DFT results

When heavily thallium-doped 3C-SiC (F-43m, doping concentration 3.0×10²¹ cm⁻³, 6.25% C-site substitution) (periodic array of neutral dopants, at the undoped r2SCAN lattice, no spin-orbit coupling) is calculated with LAK on r2SCAN geometries (remark: not checked against measurements; its carriers are neither clearly free nor bound; the valence band edge is ill-defined), the computed mean energy of the minority-spin Tl p level in the gap (above the valence band edge) is 1.79 eV, the computed bottom of the minority-spin Tl p level in the gap (above the valence band edge) is 1.25 eV, the computed top of the minority-spin Tl p level in the gap (above the valence band edge) is 2.28 eV, the filling of the minority-spin Tl p level in the gap is 64 % and the share on Tl of the minority-spin Tl p level in the gap is 30 %.